Al5Co4Ru in P4/mmm, No. 123, (101)-oriented surface, 11.2 Å thick film
functional: GGA-PBEsol
density of electronic states g(E) within roughly 0.2 eV on either side of the Fermi level: 0.631 states/eV per atom
spin polarization near the Fermi level: -16.83 %
maximum local spin moment: 1.465 μB